a mean-field microkinetic model on RPBE//rev-vdW-DF2 (worse than guessing on published processes) predicts that thermal ALD of HfSi on Si-terminated HfSi(210) (axes b < c < a) from HfF4, then SiH4 (doses: 10 Pa for 2 s then 100 Pa for 10 s, with 5 s purges) (remark: this model missed its lab check; some by-products' volatility is assumed; no growth of HfSi; that may be false, as this functional puts deposition too far uphill) has a net Hf loading per cycle at T = 400 °C of 0.00 atoms/nm² and a net Si loading per cycle at T = 400 °C of 0.00 atoms/nm².